formula & functional & result \\
\hline
Σ13(134) grain boundary in molybdenum with oxygen occupying interstice 3, the host atom at the expanded site replaced by oxygen and that at the compressed site removed & PET-MAD (a learned potential) & segregation energy per defect -1.76 eV; grain boundary excess energy 0.0700 J/m2; excess volume per unit area 1.73 Å \\
a Σ19(116) grain boundary in W, second form, with H for its roomy atom & DFT-r2SCAN & segregation energy per defect 1.28 eV; grain boundary excess energy 3.71 J/m2; excess volume per unit area 0.483 Å; resistance-area product 1.653 fΩ m² \\
Σ3(112) GB of Cu with S_i at site 1 and O_Cu at the tight site & PET-MAD (a learned potential, grain ang: 14, relaxed ang: 9) & segregation energy per defect -0.48 eV; excess volume per unit area 1.54 Å \\
Σ9(114) grain boundary in Mo, second form, with its roomy atom taken out and its tight atom taken out & LDA (VASP, on a learned potential's structure, mesh ang: 45) & segregation energy per defect -3.00 eV; grain boundary excess energy 2.182 J/m2 \\